Calculated properties

Task: estimate the hybrid DFT (HSE06) result for trigonal SnHfS₄ in P3m1, #156.
Answer: calculated electronic band gap 2.01 eV